DFT results

## Cd<sub>2</sub>Cs<sub>2</sub>SPo<sub>2</sub>(010) surface in C2/m, monoclinic, film thickness 4.7 Å
HISS results
E<sub>vac</sub> − E<sub>CBM</sub>: 2.4 eV

## Ni<sub>3</sub>Fe<sub>5</sub> in Cmmm, orthorhombic, neutral missing Ni atom (V<sub>Ni</sub>) (next to 10 Fe and 2 Ni), Ni-rich limit, 32-atom supercell
r²SCAN results
remark: doubtful: it relaxed to a cell whose proportions differ from the given one's by over 8%
defect formation energy: 2.1 eV

## CuAgSr<sub>2</sub>As<sub>2</sub> in P-6m2, hexagonal, neutral missing As atom (V<sub>As</sub>) (next to 3 Cu), 24-atom supercell, referenced to the pure elements
HSE06 results
remark: doubtful: it includes the strain energy of another functional's geometry
defect formation energy: 4.0 eV

## NbVI6 in P-31m, neutral Li interstitial, 24-atom cell, from the pure elements
rVV10 results
remark: doubtful: the cell isn't fully relaxed
defect formation energy: -1.6 eV

## BiCr<sub>2</sub>WO<sub>8</sub> in Cmmm, orthorhombic
GGA-PBEsol results
DOS near E<sub>F</sub> (about ±0.4 eV): 0.277 states/eV per atom
spin polarization near the Fermi level: 89.64 %
largest single-site spin moment (m<sub>max</sub>): 2.153 Bohr magnetons

## BaSb<sub>2</sub>O<sub>4</sub> in C2/m, monoclinic
HSE06+D3(BJ) results
calculated bandgap energy: 4.1 eV

## Al<sub>4</sub>GaInAs<sub>6</sub> in Cm, monoclinic, neutral missing As atom (V<sub>As</sub>) (site 2 of 6), 36-atom supercell, referenced to the pure elements
GGA-PBEsol results
remark: doubtful
defect formation energy: 3.2 eV

## YbIr2 in Fd-3m, neutral Ir-on-Yb antisite, 24-atom cell
GGA-PBEsol results
DOS near E<sub>F</sub> (about ±0.4 eV): 1.002 states/eV per atom

## CdMg<sub>2</sub>S<sub>2</sub>Se in Cmc2<sub>1</sub>, orthorhombic
r²SCAN results
hole effective mass (harmonic mean over directions): 0.694 m₀

## AlCo<sub>3</sub>Nb<sub>2</sub>(10-10) surface in P6<sub>3</sub>/mmc, hexagonal, film thickness 12.6 Å
r²SCAN results
mean nearest-neighbor separation: 2.420 angstrom
film thickness (nucleus to nucleus): 11.31 angstrom
shortest interatomic distance: 2.163 angstrom

## CdSiN2 in Pna21, (010) surface, 6.7 Å film
LDA results
E<sub>surf</sub>: 2.1 J m-2

## TiZr<sub>2</sub>Hf<sub>2</sub>N<sub>5</sub> in I4mm, tetragonal
vdW-DF-cx results
calculated bandgap energy: 0.0 eV